DFT results

HSE06@PBE run on ReO3-type WO₃, +2% strain along [001], no Poisson relaxation finished: calculated minimum direct energy gap = 3.097 eV [experimental value: unstrained WO3 (P21/c): smallest direct gap = 3.5 eV (direct optical gap, photoelectrochemical)]
HSE06@PBE run on TlI (Cmcm) finished: calculated minimum direct energy gap = 2.530 eV [experimental value: band gap = 2.79 eV]
SCAN run on tetragonal perovskite TiPbO₃ finished: calculated minimum direct energy gap = 3.094 eV
GGA-PBEsol run on AlInCdO₄ (R3m, No. 160) finished: calculated minimum direct energy gap = 1.086 eV